Calculated properties

We ran r²SCAN+SOC on substitutional bromine on the selenium site (BrSe) in Pt3Bi2Se2 (I213, #199) (1 in 8) and found that its density of electronic states g(E) within roughly 0.4 eV on either side of the Fermi level is 0.287 states/eV per atom.
We ran SG4 on NbTi2Si2C5 (P3m1) and found that its density of electronic states g(E) within roughly 0.4 eV on either side of the Fermi level is 0.315 states/eV per atom.
We ran vdW-DF3-opt2 on a neutral Hf vacancy in Hf3RhCo2Al3 (P31m) (27-atom cell) and found that its density of electronic states g(E) within roughly 0.4 eV on either side of the Fermi level is 0.695 states/eV per atom.
We ran r2SCAN on Sc4AgAl3 (Pmmm, #47) and found that its density of electronic states g(E) within roughly 0.4 eV on either side of the Fermi level is 0.626 states/eV per atom.
We ran PBEsol on Pd6BiO8 (Fm-3m, #225) and found that its density of electronic states g(E) within roughly 0.4 eV on either side of the Fermi level is 0.244 states/eV per atom.
When substitutional iridium on the rhodium site (IrRh) (9-fold site) in ZrRhSn (P-62c, #190) (1 in 12) is calculated with vdW-DF2, the density of electronic states g(E) within roughly 0.4 eV on either side of the Fermi level is 0.436 states/eV per atom.
We ran MS-B86bl on PtNi3B2 (Fmm2, #42) and found that its density of electronic states g(E) within roughly 0.4 eV on either side of the Fermi level is 0.599 states/eV per atom.
When Y3Au2Ga (P4/mmm) is calculated with r2SCAN, the density of electronic states g(E) within roughly 0.4 eV on either side of the Fermi level is 0.553 states/eV per atom.
We ran HSE06 on RuRh3Al4 (Pmmm, #47) and found that its density of electronic states g(E) within roughly 0.4 eV on either side of the Fermi level is 0.135 states/eV per atom.
We ran r2SCAN on MnSnSb2O8 (Cmmm) (remark: not the ground state) and found that its density of electronic states g(E) within roughly 0.4 eV on either side of the Fermi level is 0.156 states/eV per atom, its spin polarization around the Fermi energy is 89.01 % and its largest local magnetic moment (spin contribution) is 4.251 Bohr magnetons.
When TaMo4Se10 (P1, #1) is calculated with GFN1-xTB (tight binding), the density of electronic states g(E) within roughly 0.4 eV on either side of the Fermi level is 0.619 states/eV per atom.
We ran SOGGA on LaPt2B2C (I4/mmm) and found that its density of electronic states g(E) within roughly 0.4 eV on either side of the Fermi level is 0.367 states/eV per atom.
When TiIr2 (Fd-3m, #227) is calculated with r2SCAN, the density of electronic states g(E) within roughly 0.4 eV on either side of the Fermi level is 1.184 states/eV per atom.
We ran BEEF-vdW on BaSrRu2Ir2O12 (C2, #5) and found that its density of electronic states g(E) within roughly 0.4 eV on either side of the Fermi level is 0.461 states/eV per atom, its spin polarization around the Fermi energy is 19.33 % and its largest local magnetic moment (spin contribution) is 1.122 Bohr magnetons.
When TaNb7N5 (Amm2, #38) is calculated with HSE06, the density of electronic states g(E) within roughly 0.4 eV on either side of the Fermi level is 0.420 states/eV per atom.
When substitutional boron on the carbon site (BC) (site 6 of 6) in Sn2Si5C6Ge (R3m, #160) (5.56% B) is calculated with r2SCAN, the density of electronic states g(E) within roughly 0.4 eV on either side of the Fermi level is 0.070 states/eV per atom.